Ti6O9(BO3)N in P-6, (10-10) surface
functional: r²SCAN
surface energy: 0.94 J/m²

AlCuSi₂As₄(103) in I4̄2m, no. 121
functional: r²SCAN
surface energy: 0.86 J/m²

cubic MoLiCsO₄(111)
functional: r²SCAN
remark: may be polar
surface energy: 0.41 J/m²

MoTa₃C₄(100) in Pm3̄m, no. 221
functional: r²SCAN
surface energy: 1.57 J/m²